CCSD(T)//ωB97X-D3(BJ) gives gaseous Ir(Me-amd) (name: (N,N'-dimethylacetamidinato)iridium) (remark: not checked against measurements) an ionization energy without geometry relaxation of 6.20 eV, an adiabatic ionisation energy of 6.11 eV and a vertical electron affinity of 0.31 eV. ωB97M-V//ωB97X-D3(BJ) gives gaseous SeH(NHtBu) (name: (tert-butylamido)hydridoselenium) (remark: not checked against measurements) an ionization energy without geometry relaxation of 8.84 eV, an adiabatic electron affinity for forming the anion as weakly bound fragments of 0.38 eV and a vertical detachment energy of the anion (weakly bound fragments) of 2.57 eV. ωB97M-V//ωB97X-D3(BJ) predicts that gaseous AsMe2(NiPr2) (name: (diisopropylamino)dimethylarsine) (remark: not checked against measurements) has an ionization energy without geometry relaxation of 7.49 eV. r²SCAN-D4//ωB97X-D3(BJ) gives gaseous Hf(NMe2)3(NSi2H6) (name: tris(dimethylamido)(disilylamido)hafnium) (remark: not checked against measurements) an ionization energy without geometry relaxation of 7.19 eV and an adiabatic ionisation potential (AIP) for forming the rearranged cation of 6.83 eV. r²SCAN-D4//ωB97X-D3(BJ) gives gaseous WCl5(OSiMe3) (name: pentachloro(trimethylsiloxo)tungsten) (remark: not checked against measurements) an ionization energy without geometry relaxation of 9.69 eV, a vertical electron affinity of 3.11 eV, an adiabatic electron affinity (EA_a) of 3.42 eV and a vertical electron detachment energy of the anion of 3.56 eV. ωB97M-V//ωB97X-D3(BJ) gives gaseous Ru(CO)2(tBu-dad) (name: dicarbonyl(1,4-di-tert-butyl-1,4-diazabutadiene)ruthenium) (remark: not checked against measurements; a ground state's spin is unsure) an ionization energy without geometry relaxation of 5.91 eV, an adiabatic ionisation energy of 5.59 eV, a vertical electron affinity of 1.49 eV and an adiabatic electron affinity (EA_a) of 1.67 eV. PBE0-D3(BJ)//ωB97X-D3(BJ) predicts that gaseous ScCl2(NEt2) (name: dichloro(diethylamido)scandium) (remark: not checked against measurements) has an ionization energy without geometry relaxation of 8.20 eV, an adiabatic ionisation energy of 7.69 eV, a vertical electron affinity of 0.36 eV, an adiabatic electron affinity (EA_a) of 1.09 eV and a vertical electron detachment energy of the anion of 1.36 eV. ωB97M-V//ωB97X-D3(BJ) gives gaseous S(OtBu)2 (name: bis(tert-butoxo)sulfur) (remark: not checked against measurements) an ionization energy without geometry relaxation of 8.07 eV, an adiabatic ionisation energy of 7.45 eV, an adiabatic electron affinity (EA_a) of 0.00 eV and a vertical electron detachment energy of the anion of 2.50 eV.